DFT results

Y5NiS4 (C2/m) by r²SCAN+rVV10 -> theoretical density 4.94 g/cm^3, energy above the lowest-energy combination of other phases 22 meV per atom, cohesive energy 5.81 eV atom⁻¹, D(EF) 0.49 per eV per atom
Hf16Ta8C23F (Cm), no spin by r2SCAN -> theoretical density 13.21 g/cm^3, cohesive energy 8.14 eV atom⁻¹, D(EF) 0.222 per eV per atom
ZnAlSbTe (R3m) by r2SCAN -> theoretical density 4.88 g/cm^3, energy above the lowest-energy combination of other phases 9 meV per atom, cohesive energy 2.88 eV atom⁻¹
YTi5N4 (C2/m, #12) by r2SCAN -> theoretical density 5.14 g/cm^3, energy above the lowest-energy combination of other phases 180 meV per atom, cohesive energy 6.16 eV atom⁻¹, D(EF) 0.42 per eV per atom
Zr4Cu2N (Fd-3m, #227) by r2SCAN -> theoretical density 7.25 g/cm^3, energy above the lowest-energy combination of other phases -1 meV per atom, cohesive energy 5.77 eV atom⁻¹, D(EF) 0.68 per eV per atom
Fe5Sn (C2/m) by r2SCAN -> theoretical density 8.40 g/cm^3, energy above the lowest-energy combination of other phases 35 meV per atom, cohesive energy 4.40 eV atom⁻¹, D(EF) 0.47 per eV per atom
Sn5Se2I6 (C2/m, #12) by r²SCAN+rVV10 -> theoretical density 5.49 g/cm^3, energy above the lowest-energy combination of other phases 8 meV per atom, cohesive energy 2.92 eV atom⁻¹
Sb4AsTe7 (P-3m1) by r²SCAN+D4 -> theoretical density 6.35 g/cm^3, energy above the lowest-energy combination of other phases 48 meV per atom, D(EF) 0.40 per eV per atom
InGaAsP (R3m, #160) by r²SCAN+rVV10 -> theoretical density 5.03 g/cm^3, energy above the lowest-energy combination of other phases 88 meV per atom, cohesive energy 3.42 eV atom⁻¹
Hg3CdS4 (I-42m, #121) by r²SCAN+rVV10 -> theoretical density 6.87 g/cm^3, energy above the lowest-energy combination of other phases 35 meV per atom, cohesive energy 2.33 eV atom⁻¹
CuP2 (P21/c, #14) by r2SCAN -> theoretical density 4.35 g/cm^3, energy above the lowest-energy combination of other phases -23 meV per atom, cohesive energy 3.73 eV atom⁻¹; vs experimental value: density 4.2 g/cm³ (CuP2 type, 298 K)
Zr3CdN (Pm-3m, #221) by r2SCAN -> theoretical density 7.30 g/cm^3, energy above the lowest-energy combination of other phases 24 meV per atom, cohesive energy 5.48 eV atom⁻¹, D(EF) 0.52 per eV per atom
Sr9In3O2 (P-3m1, #164) by r2SCAN -> theoretical density 4.37 g/cm^3, energy above the lowest-energy combination of other phases 30 meV per atom, cohesive energy 3.19 eV atom⁻¹, D(EF) 0.63 per eV per atom
Ba8NiNb7O28 (Cm) by r2SCAN -> theoretical density 4.21 g/cm^3, energy above the lowest-energy combination of other phases 157 meV per atom, cohesive energy 6.16 eV atom⁻¹
Ba7SrGa32O56 (C2, #5) by r2SCAN -> theoretical density 4.85 g/cm^3, energy above the lowest-energy combination of other phases 22 meV per atom, cohesive energy 5.06 eV atom⁻¹
NaCuZrSe3 (Pnma, #62) by r2SCAN -> theoretical density 5.10 g/cm^3, energy above the lowest-energy combination of other phases -25 meV per atom, cohesive energy 4.29 eV atom⁻¹
GeNb3Te6 (Pnma) by r²SCAN+rVV10 -> theoretical density 6.96 g/cm^3, energy above the lowest-energy combination of other phases -1 meV per atom, cohesive energy 4.49 eV atom⁻¹, D(EF) 0.32 per eV per atom
HoB (R-3m, #166) by r²SCAN+D4 -> theoretical density 8.85 g/cm^3, energy above the lowest-energy combination of other phases 56 meV per atom, D(EF) 0.60 per eV per atom
LaScSb (I4/mmm, #139) by r2SCAN -> theoretical density 5.83 g/cm^3, energy above the lowest-energy combination of other phases -16 meV per atom, cohesive energy 4.54 eV atom⁻¹, D(EF) 0.66 per eV per atom
PtZnSn (F-43m, #216) by r2SCAN -> theoretical density 10.75 g/cm^3, energy above the lowest-energy combination of other phases 8 meV per atom, cohesive energy 3.96 eV atom⁻¹, D(EF) 0.36 per eV per atom
ThPtSi (I41md, #109) by r2SCAN -> theoretical density 11.80 g/cm^3, energy above the lowest-energy combination of other phases -59 meV per atom, cohesive energy 6.69 eV atom⁻¹, D(EF) 0.71 per eV per atom
Ca4ZrTi3Ge4O20 (P-1, #2) by r2SCAN -> theoretical density 4.23 g/cm^3, energy above the lowest-energy combination of other phases 5 meV per atom, cohesive energy 6.03 eV atom⁻¹
Ca11Al14O32 (C2, #5) by r2SCAN -> theoretical density 2.56 g/cm^3, energy above the lowest-energy combination of other phases 14 meV per atom, cohesive energy 6.18 eV atom⁻¹
Li2MgGeTe4 (I-42m, #121) by r2SCAN -> theoretical density 4.16 g/cm^3, energy above the lowest-energy combination of other phases 18 meV per atom, cohesive energy 2.95 eV atom⁻¹
In2TeSe4 (C2/m, #12) by r²SCAN+rVV10 -> theoretical density 5.57 g/cm^3, energy above the lowest-energy combination of other phases 16 meV per atom, cohesive energy 3.13 eV atom⁻¹
Ge2SeS (P21/m, #11) by r2SCAN -> theoretical density 4.54 g/cm^3, energy above the lowest-energy combination of other phases 46 meV per atom, cohesive energy 3.53 eV atom⁻¹
Sr3CuAu2 (Pnma) by r2SCAN -> theoretical density 6.81 g/cm^3, energy above the lowest-energy combination of other phases 7 meV per atom, cohesive energy 3.26 eV atom⁻¹, D(EF) 0.45 per eV per atom
LiBeAs (P4/nmm) by r2SCAN -> theoretical density 3.48 g/cm^3, energy above the lowest-energy combination of other phases -114 meV per atom; vs experimental value: density 3.41 g/cm³ (ZrSiS type, single crystal)
Mn2As (P4/nmm, #129) by r2SCAN -> theoretical density 6.52 g/cm^3, energy above the lowest-energy combination of other phases -2 meV per atom, cohesive energy 3.47 eV atom⁻¹, D(EF) 0.42 per eV per atom
CuSiSbTe (R3m, #160) by r²SCAN+rVV10 -> theoretical density 5.48 g/cm^3, energy above the lowest-energy combination of other phases 105 meV per atom, cohesive energy 3.54 eV atom⁻¹, D(EF) 0.13 per eV per atom
Au8In3Sn (Cm, #8) by r2SCAN -> theoretical density 13.07 g/cm^3, energy above the lowest-energy combination of other phases 42 meV per atom, cohesive energy 3.28 eV atom⁻¹, D(EF) 0.34 per eV per atom
BaCoO2 (Cmcm, #63) by r2SCAN -> theoretical density 6.05 g/cm^3, energy above the lowest-energy combination of other phases -31 meV per atom, cohesive energy 5.16 eV atom⁻¹